First-principles data

NiSiO₃ (001) surface (C2/c), film thickness 9.7 Å by hybrid DFT (HSE06) (remark: doubtful: the cells may differ in a second way, such as a distortion that only some of them made, so their differences needn't come from the stated change) => ionization potential (IP) 7.55 eV
MnScBiFeO₆ (R3) by DFT (r2SCAN) => volumetric mass density 6.819 g cm⁻³, avg. NN distance rNN 1.993 Å, unit-cell edge length a 5.473 Å, c-axis length 12.97 Å, mean interatomic distance between bismuth and its 6 nearest neighbouring atoms 2.424 Å, mean interatomic distance between scandium and its 6 nearest neighbouring atoms 2.172 Å
Zn₂Sn₂P₂BiSb (P1) by rMS-RPBEl => heat of formation -0.03 eV/atom
K₂TaNbO₆ (Imm2) by EV93 => electron effective mass m* 0.52 m₀
Ge5Si (P21) by DFT (PBEsol) => heat of formation 0.13 eV/atom
Mn3FeSi4 (R3), neutral Si vacancy (next to 1 Fe, 6 Mn and 6 Si), 32-atom cell by DFT (LDA) => density of states within about 0.4 eV of the Fermi energy 1.012 states/eV per atom, spin polarization around the Fermi energy -15.20 %, total spin moment per cell 13.32 μB, highest spin magnetic moment among all atomic sites 1.302 μB
NaPdTl₂F₆ (100) surface (I4/mmm), film thickness 5.9 Å by hybrid DFT (HSE06) => electron work function 5.69 eV
IrGe₄ (P3₁21), Na_Ge defect (site 2 of 3), substituted fraction x = 1/24 by hybrid DFT (HSE06) => density of states within about 0.4 eV of the Fermi energy 0.218 states/eV per atom
Ni3In (P63/mmc), Ti substituting for In, 1 in 6 by PET-OMat-S (machine-learned potential) => substitution energy E_sub -1.44 eV
RbSr₂BiO₅ (Immm), S_O defect (6-fold site), substituted fraction x = 1/20 by SOGGA (remark: doubtful: it includes the strain energy of another functional's geometry) => substitution energy E_sub 3.71 eV
D022 NbAl₃ (I4/mmm), In_Al defect (site 2 of 2), with 6.67% indium by DFT (r2SCAN) => unit-cell edge length a 3.855 Å, c-axis length 8.658 Å, ⟨dNN⟩ (dopant site, 12-fold coordination) 2.887 Å, change in cell volume per atom 2.031 %
MnFe2Pd2Ni7 (P-4m2), Pt substituting for Pd, 1 in 8 by r2SCAN+rVV10 => density of states within about 0.4 eV of the Fermi energy 0.540 states/eV per atom, spin polarization around the Fermi energy -47.97 %, total spin moment per cell 64.2 μB, highest spin magnetic moment among all atomic sites 3.881 μB
MgF₂ (Pbcn), Ag_Mg defect, substituted fraction x = 1/8 by optPBE-vdW => total spin moment per cell 0.999 μB, highest spin magnetic moment among all atomic sites 0.603 μB
LiFeCl₄ (100) surface (I-4), film thickness 5.6 Å by PET-OMat-S (machine-learned potential) => surface formation energy 0.07 J/m2
η-AuSn₄ (100) surface (Ccce), film thickness 13.1 Å by r2SCAN+SOC => electron work function 4.35 eV
Mo₃VS₄Se₄ (Imm2), W_Mo defect (next to 4 S and 2 Se), substituted fraction x = 1/6 by DFT (PBEsol) => density of states within about 0.4 eV of the Fermi energy 0.303 states/eV per atom